Calculated properties

PBE0 run on ordered Ge0.25Si0.75 [R3m], -0.8% biaxial strain in the (0001) plane finished: theoretical minimum direct energy gap = 2.667 eV
PET-MAD-S 1.6 (machine-learned potential) run on TiMoSiGe3 [C2], -2.25% biaxial strain in the (010) plane, other dimensions held finished: frequency of the lowest Γ-point optical mode (negative values denote imaginary frequencies) = 131.7 1/cm
PBEsol run on ordered CaTe0.2Se0.8 [Immm], at 1.5 GPa finished: low-frequency dielectric constant = 12.0
PBEsol run on lanthanum copper tin selenide La3CuSnSe7 [P63], -2.4% biaxial strain in the (0001) plane (remark: without LO-TO splitting) finished: highest optical phonon frequency at Γ = 249 1/cm
HISS+SOC run on lanthanum scandium gold oxide LaScAu2O6 [P2/m] finished: theoretical VBM–CBM gap = 1.78 eV
rev-vdW-DF2 run on GeSnS3Te [P3m1], -1% biaxial strain in the (0001) plane finished: volume = 22.9 Å³ per atom
M06 run on Zn2ZrO4 [Pbam] finished: theoretical VBM–CBM gap = 5.11 eV
PET-MAD-S 1.6 (machine-learned potential) run on CaSiPAs [I212121] finished: frequency of the lowest Γ-point optical mode (negative values denote imaginary frequencies) = 49.70 1/cm
PBEsol run on Sn5GeSe6 [C2/m] finished: arithmetic mean of the Voigt and Reuss shear moduli = 32.91 GPa, Young's modulus E in the Hill approximation = 82.69 GPa, ν (Hill average) = 0.256, polycrystalline P-wave velocity = 4.032 km s⁻¹, polycrystalline shear wave velocity = 2.308 km s⁻¹, Debye temperature ΘD from the average sound velocity = 259.2 K
HSE06 run on CaNb2O6 [C2/m], on the lattice of SrNb2O6 finished: theoretical VBM–CBM gap = 5.23 eV
HSE06 run on VS [Pnma], +0.5% biaxial strain in the (001) plane finished: theoretical VBM–CBM gap = 0.00 eV
r²SCAN run on rubidium tantalum fluoride RbTaF3 [Pm-3m] (remark: doubtful: a missing or small moment may come from starting with too little spin, or none) finished: density of states within about 0.4 eV of the Fermi energy = 0.936 states/eV per atom
vdW-DF-cx run on YTiB4 [Immm] (remark: doubtful: it includes the strain energy of another functional's geometry) finished: formation energy from the elements = -0.77 eV atom⁻¹
r²SCAN run on P2O2Se [I4/mmm] finished: volume = 12.7 Å³ per atom
PBEsol run on potassium actinium lanthanum selenide K2AcLaSe4 [P2/m], on the lattice of K2AcLaS4 finished: theoretical VBM–CBM gap = 2.00 eV
TASK run on Cd3MgSSe3 [R3m] finished: electron band mass = 0.20 m_e